Computed values

formula	space group	system	theory	theoretical minimum direct energy gap [eV]
Ag3AuZn2O8	P-1	on the lattice of Ag3AuCd2O8	evGW0@r2SCAN	2.305
Ta3NbO6	P-1	-2.4% [100] uniaxial strain	DFT-HSE06	0.984
GaSiSbN4	R3	-	DD-RSH-CAM	3.792
Li2TaNbO6	Imm2	-	DD-r2SCANH	4.916